Calculated properties

Within GGA-PBE, a neutral Si vacancy (site 2 of 2) in GeSi5N8 (space group I-4) (28-atom cell, from the pure elements) is found to have an E_form of 9.75 eV.